Simulation summary

When a Zn atom (bonded to 4 O at 1.97 to 2.12 Å) in low-density amorphous InGaZnO₄ (5.24 g/cm³) (defect-free, quenched sample 6) is calculated with r²SCAN (remark: such values missed their lab check; a learned potential made the glass), the ⁶⁷Zn quadrupolar coupling constant C_Q is 33.4 MHz and the asymmetry parameter of the nuclear quadrupole interaction is 0.05.